1. brownmillerite Sr2In2O5 (space group Ima2), In on Sr's site: r2SCAN with HSE06 band edges ε(0/1+) − Ev 2.28 eV, Ec − ε(0/1+) 0.03 eV
2. CdSiAsP (space group Cc), vacant Cd site: DD-RSH-CAM (remark: further charges may be stable) ε(2+/3+) − Ev 0.07 eV, Ec − ε(2+/3+) 1.77 eV, ε(1−/2+) − Ev 0.15 eV, Ec − ε(1−/2+) 1.69 eV, ε(2−/1−) − Ev 0.46 eV, Ec − ε(2−/1−) 1.38 eV
3. monoclinic HfO2 (space group P21/c), Ca on Hf's site next to Sc on Hf's site: HSE06 hybrid DFT (remark: the host may rearrange around Ca_Hf–Sc_Hf(-1)) ε(3−/1−) − Ev 1.63 eV, Ec − ε(3−/1−) 4.06 eV
4. α-magnesium orthosilicate, antisite Si on the Mg sublattice, Wyckoff site 4c, atomic coordinates 0.22, 0.25, 0.49: r2SCAN with HSE06 band edges (remark: further charges may be stable) ε(0/2+) − Ev 4.94 eV, Ec − ε(0/2+) 1.76 eV
5. cubic Sc2O3 (space group Ia-3), Zr on Sc's site next to a vacancy of Sc: HSE06 hybrid DFT (remark: at or just beyond a band edge in HSE06) ε(4−/2−) − Ev 5.80 eV, Ec − ε(4−/2−) -0.10 eV
6. ZnGaON (space group Pca2_1), Si substituting for Ga: HSE06 hybrid DFT (remark: further charges may be stable) ε(0/1+) − Ev 2.65 eV, Ec − ε(0/1+) 0.03 eV
7. ZnC6H2O4N2·2H2O (space group P-1), vacant N site: DD-RSH-CAM (remark: further charges may be stable) ε(1−/0) − Ev 3.93 eV, Ec − ε(1−/0) 1.86 eV
8. Te2SeO7 (space group Pmn21), Al on Te's site: r2SCAN+rVV10 with HSE06 band edges (remark: further charges may be stable) ε(3−/1−) − Ev 2.10 eV, Ec − ε(3−/1−) 2.45 eV